* interstitial-type Si defect near the boundary of a SiO$_2$ layer on Si$_3$N$_4$, 6.6 Å from interface 2 on the amorphous Si$_3$N$_4$ side, 4 N neighbours at q = +4, 1 H, 2 N and 1 Si neighbours at q = -2: HSE (remark: one site in one model; a metastable level; its rebonding leaves an atom further out short of a bond; the defect moves or rebonds away from this site; not converged with the cell's size; this method missed its lab check) vertical level above valence band of amorphous Si3N4 (charge +1 to +2) 0.70 eV, relaxation energy after the vertical transition (charge +1 to +2) 1.43 eV, mass-weighted displacement ΔQ between the charge states (+2/+1) 3.2 amu^½ Å